DFT results

ScIrGa (P-6m2) by GGA-PBEsol -> min. optical phonon freq. at Γ (imag. as negative) 93.26 cm^-1
LaNiO2 (P4/mmm), -2.4% biaxial strain in the (001) plane by HSE06 hybrid DFT -> theoretical Eg 0.00 eV
Mg2Y (P6/mmm) by HISS -> theoretical Eg 0.00 eV
ZnMnF6 (R-3) by MACE-MPA-0 (machine-learned potential) -> min. optical phonon freq. at Γ (imag. as negative) 103.2 cm^-1
Al5Sb3Se3 (Pmm2) by r2SCAN meta-GGA -> volume per atom 28.4 Å3/atom
Cd4SnGeO8 (C2/m) by HSE12 -> theoretical Eg 2.33 eV
SrCa2Ga4 (Immm) by HSE06 hybrid DFT -> theoretical Eg 0.00 eV
Ag2HgCl2Br2 (C2), +2.25% shear strain between [001] and [010] by DD-PBE0 -> theoretical Eg^dir 3.303 eV
AlBAs2 (P-4m2), +0.75% biaxial strain in the (001) plane by HSE06 hybrid DFT -> theoretical Eg^dir 1.187 eV, elastic strain energy 1.167 meV atom⁻¹, ⟨σ∥⟩ (tension positive) 1.374 GPa
MnZnTe2 (P-4m2) by LDA+U -> magnetic moment per atom 0.00 Bohr magnetons per atom
MgZn3O2S2 (C2) by r2SCAN meta-GGA -> harmonic mean of the directional hole effective masses 0.651 mₑ, maximum phonon frequency at Γ (simulation cell) 518.5 cm^-1, E_mix (ref. Zn2OS and Mg2OS, both I-42d) -1.752 meV atom⁻¹
ZrTaCoSi2 (F222) by r2SCAN meta-GGA -> average DOS within approximately ±0.4 eV of the Fermi level 0.545 states/eV per atom, near-EF spin polarization 2.38 %, largest single-site spin moment (m_max) 1.522 μ_B
MgCdZnTe3 (R3m) by SevenNet-l3i5+D3(BJ) (machine-learned potential) -> Voigt–Reuss–Hill shear modulus 12.86 GPa, VRH Young's modulus 35.01 GPa, C11 58.79 GPa, C12 35.23 GPa, C13 28.79 GPa, C33 75.34 GPa
Be2Si2As3P (C2) by GGA-PBEsol -> bulk modulus B0 86 GPa
Zr2Pt2GaSb (I-42d), +0.8% uniaxial strain along [110] by GGA-PBEsol (remark: doubtful) -> total (electronic + ionic) dielectric constant 21.6
SnPtO4 (Cmmm) by GGA-PBEsol -> min. optical phonon freq. at Γ (imag. as negative) -91.01 cm^-1
ilmenite-type LiNbO3 (R-3), +2% biaxial strain in the (11-20) plane, other dimensions held by M06-SX -> theoretical Eg 6.19 eV [experiment: unstrained LiNbO3 (R3c): optical gap 3.85 eV (single crystal, congruent composition, absorption edge at 322 nm)]
AgCuF6 (P312), +1.2% shear strain between [11-20] and [1-100] by HSE06 hybrid DFT (remark: doubtful: two programs disagree under PBEsol) -> mean NN distance 1.906 Å, distance from fluorine to the closest atom in its first coordination shell 1.884 Å, maximum distance from F to its first-shell neighbors 2.062 Å
Ta3NbW4 (P4/mmm) by WC -> average DOS within approximately ±0.2 eV of the Fermi level 0.705 states/eV per atom
CaAgCu4 (F-43m) by GGA-PBEsol -> min. optical phonon freq. at Γ (imag. as negative) 96.44 cm^-1, electron-phonon coupling constant λ 0.244, mean free path of electrons at 300 K 14.01 nm
CsRbTe (F-43m) by r2SCAN meta-GGA (remark: without LO-TO splitting) -> highest optical phonon frequency at Γ 77 cm^-1
Zn2VO4 (C2/m) by rMS-RPBEl -> largest single-site spin moment (m_max) 1.029 μ_B
AgHg2ScSe4 (I-42m), on the lattice of AgHg2AlSe4 by HSE06 hybrid DFT -> theoretical Eg^dir 1.585 eV
YCd2SbO6 (R3) by MGGAC -> electron band mass 0.31 mₑ